Compound; Space group; System; Theory; Remark; Result
surface reaction CH3OH_ads → CH3_ads + OH_ads on C54 TiSi2(111), Si termination; -; -; optB88-vdW//rev-vdW-DF2; not checked against measurements; energy change of the surface reaction, each species adsorbed on its own -1.22 eV
amorphous In-Ga-Zn-O (In:Ga:Zn = 2:1:2); -; "O atom (bonded to 1 In and 2 Zn; 3.56 Å from the defect) at an O vacancy holding one H (charge -1; as H on metal; the missing O was bonded to 1 In, 1 Ga and 1 Zn; nearest metals Ga at 1.8 Å, Zn at 2.0 Å, In at 2.5 Å, Zn at 3.0 Å and Zn at 3.3 Å)"; r²SCAN; "such values missed their lab check; a learned potential made the glass; it may ionize in a larger cell; metals trap two of the electrons, and in HSE06 such forms are almost never as stable as charge +1; includes a lasting rearrangement of the glass"; "NQCC C_Q for ¹⁷O 5.03 MHz; quadrupolar asymmetry 0.29"
vacuum-separated Hf0.5Zr0.5O2 (100) slab containing 6 cation layers and constructed from the monoclinic structure (space group P21/c); -; Hf and Zr ordered on alternate planes, 2 peroxide-forming O added to each side of the 27 Å² slab cell; r2SCAN+rVV10; not checked against measurements; "in-plane cation–anion polar displacement magnitude δ_∥ at the film center 0.025 Å; magnitude of the relative cation–anion displacement along the surface normal in the middle of the slab 0.000 Å"
clean TiN(100); -; "surface Ti atom (bonded to 5 N, and to S of the adsorbate; 0.1 Å below the adsorbate-free surface's top heavy atom) beside intact adsorbed BuSH, at a coverage of 0.86/nm²"; r2SCAN ΔSCF on r2SCAN+rVV10 geometries; its lab check passed, but had no case like this; "XPS chemical shift of Ti 2p3/2 from the substrate component 0.08 eV; initial-state component of the Ti 2p3/2 binding energy shift with respect to the substrate line 0.16 eV; screening component of the substrate-referenced titanium 2p3/2 binding-energy shift -0.08 eV"
α-cristobalite SiO2(101) slab with single (Q3) silanols at a coverage of 4.9 nm⁻²; -; "C atom (in C12H14Hf; bonded to H, 2 C and Hf; one of 8 alike) of the adsorbed product of the step O-Hf(MeCp)2(OMe)* + H → O-Hf(MeCp)2* + MeOH (earlier: Hf(MeCp)2Me(OMe) binds at O-H and loses Me as CH4), at a coverage of 0.61/nm²"; HSE06 ΔSCF on r2SCAN+rVV10 geometries; "its lab check passed, but had no case like this; the product may have lower forms"; C 1s XPS binding energy referred to the vacuum level of the surface before adsorption and calibrated to a single measured peak 289.70 eV
(110) face of RhAl in the CsCl structure beneath a thin ruthenium layer quenched from the melt; -; areal atomic density of layer 32 nm⁻², 2 samples averaged, 100 Å² periodic surface cell; r²SCAN; a learned potential made the layer; "mean Al-Ru nearest-neighbour distance for bonds between added atoms and the substrate 2.77 Å; mean Rh-Ru nearest-neighbour distance for bonds between added atoms and the substrate 2.90 Å"
gaseous cyclo[C(CH3)CH2CH2CH2CH2CH]; -; N2 bath gas at 100 Pa, reactant at 10 Pa; unimolecular rate theory on ωB97M(2)//PBE0-D3(BJ); "the same calculation in ωB97M-V missed its lab check on main-group rates; faster routes may be missing"; "log10 of the total unimolecular decomposition rate constant in s⁻¹ at 100 °C, one-step channels -24.6; log10 of the total unimolecular decomposition rate constant in s⁻¹ at 200 °C, one-step channels -16.6; log10 of the total unimolecular decomposition rate constant in s⁻¹ at 300 °C, one-step channels -11.4; log10 of the total unimolecular decomposition rate constant in s⁻¹ at 400 °C, one-step channels -7.8; T(k_tot = 0.01 s⁻¹) for one-step unimolecular decomposition 640 °C"
(010) 180° DW in polar Pca21-phase Zr0.911Si0.089O2; -; tetragonal pattern in antiphase across the wall, in-register polar layers, local Pbca (space group 61) arrangement, 168-site random-alloy model, one configuration only; LDA on r2SCAN+rVV10 geometries; "not checked against measurements; a lower form on the path isn't counted"; domain-wall energy 11 mJ/m²
W_4 cluster on β-Si3N4(10-10) with 4.5 NH2 and 4.5 NH groups per nm²; -; no reaction with the surface; GGA-PBEsol; "the same calculation in r2SCAN+rVV10 missed its lab check; rests on an intact structure that is metastable against reacting with the surface; the flat form isn't level"; energy of the heaped or upright form less the flat-lying form -0.27 eV
YIr4B4; P4_2/n, #86; r2SCAN-relaxed structure; PBEsol + Boltzmann transport with a constant mean free path; "the same calculation in r2SCAN missed its lab check; so anisotropic that a polycrystal's value can lie far from the mean"; "ordinary Hall effect (OHE) coefficient in a weak a-axis magnetic field at 295 K (negative for electrons) 4.11 ×10⁻¹⁰ m³/C; low-field ordinary Hall coefficient R_H at 295 K for B ∥ c -4.06 ×10⁻¹⁰ m³/C; 295 K ordinary Hall coeff. (low field, avg. over directions, − for electrons, + for holes) 1.39 ×10⁻¹⁰ m³/C"
dissociative electron attachment to gas-phase SiFClI yielding Cl⁻ and SiFI; -; -; r2SCAN-D4//ωB97X-D3(BJ); not checked against measurements; E_th (thermochemical, 0 K) -0.43 eV
atomic bromine adsorbed as a layer on Hf/N-terminated HfN(100); -; A = 1.03 nm²; RPBE//rev-vdW-DF2; "not checked against measurements; a forced packing, past saturation; the program warned about an electronic state"; integral formation energy per adsorbate at 9.7 nm⁻², referred to gaseous Br2 -1.61 eV
shorted MIM capacitor with a wurtzite Al0.75Sc0.25N(0001) dielectric and Mo(110) electrodes; -; abrupt-interface single-domain slab with 8 cation planes, minority cations forming ordered zigzag chains, film lattice imposed in plane on bcc Mo; RPBE on r2SCAN+rVV10 geometries; "the same calculation in HSE06 missed its lab check; the electrode is strained by up to 6.3%"; "E_C − E_F at the interface that the polarisation points away from 1.28 eV; electron injection barrier at the electrode to which the polarization points 2.03 eV; Φ_p (P pointing away from the interface) 2.53 eV; p-type SBH (polarization into the interface) 1.78 eV"
gas-phase reaction Al(iBu)3 → AlH(iBu)2 + Me2C=CH2; -; -; ωB97M(2)//PBE0-D3(BJ); the same calculation in ωB97M-V missed its lab check; enthalpy of activation at 298 K (one step) 109.7 kJ/mol
dissociative electron attachment to gas-phase TeH(CF3) yielding H⁻ and Te(CF3); -; -; PBE0-D3(BJ)//ωB97X-D3(BJ); not checked against measurements; E_th (thermochemical, 0 K) 2.10 eV
imidazole adsorbed on hydroxylated monoclinic ZrO2(-111), with 4.5 bridging OH per nm²; -; intact molecule, surface coverage 0.75 nm^-2; HSE06-D3//r2SCAN+rVV10; not checked against measurements; E_ads (negative for stable adsorption) -1.38 eV
the reaction Si2* → 2 Si* on Ru(0001); -; -; rev-vdW-DF2; -; "breaking Si–Si bond length in the transition state 3.73 Å; transition-state imaginary-mode wavenumber with immobile slab atoms, sign dropped 75 cm⁻¹; net charge on the adsorbate at the saddle point (Bader partitioning) 0.93 e; ZPE correction to the forward barrier 0.00 eV"
the aqueous cleavage of the Ge-F bond of Ge(OH)3-F by HCl; -; 3 further explicit waters, etchant at 1 mol/L, its parts already together, associative path; LC-ωPBE-D3(BJ)/SMD//B3LYP-D4; "this method missed its lab check; the change with temperature is unreliable"; log10 of the Eyring rate constant per bond (s⁻¹) at 80 °C and 1 M preassociated etchant 6.6
decomposition of the RhCl adsorbate to Rh and Cl adatoms on rhodium (111); -; -; r2SCAN+rVV10//rev-vdW-DF2; "the same calculation in rev-vdW-DF2 missed its lab check; the slab's lower magnetic state isn't used"; transition-state energy relative to the adsorbed reactant 0.24 eV
gaseous ZrF4(thf)⁻; -; doublet, anion of: tetrafluoro(tetrahydrofuran)zirconium; ωB97X-D3(BJ); the ion is at best metastable; maximum F-Zr-O angle 153 degrees
InGaZnO4; P2/m, #10; W-for-Ga substitution, cation-ordered structure, total magnetic moment 0 μB for q = +3 and 1 μB for q = +2; r²SCAN; such energies were too low in their lab check; "vertical photoionisation energy for electron release from charge state +2 1.29 eV; vertical emission energy for radiative capture of a hole by the defect in charge state +2 0.50 eV"
one Mg atom on free-standing graphene with a divacancy whose 4 rim atoms each carry one H; -; -; rev-vdW-DF2 on r2SCAN+rVV10 geometries; the same calculation in r2SCAN+rVV10 missed its lab check; "binding energy at the global-minimum site with respect to the free atom, positive if bound 0.19 eV; energy at the penetration transition state, referenced to the free atom 1.55 eV; most favourable site energy, adatom on the perfect sheet taken as zero -0.03 eV; energy at the top of the pass-through path measured from the adatom state on the pristine monolayer 1.70 eV"
O-vacancy defect near the interface between HfO2 and Si(001); -; 0.3 Å into the amorphous HfO2 from interface 1, the upper (001) face of Si against HfO2, total charge 0, reaction: among the atoms of the O vacancy + H2, a step that breaks Si-H, Si-H and O-Hf and forms Si-H and Si-H; r2SCAN+rVV10; "one path at one site in one model; not checked against measurements"; energy change of the reaction (products minus reactants) 0.32 eV
Si(100)-(2×1), with one H on each dimer atom; -; (cyclopentadienyl)trimethoxohafnium adsorbed, 1.18 nm² cell; HSE06-D3(BJ)//r2SCAN+rVV10; not checked against measurements; E_ads of the molecule (negative = bound) -0.69 eV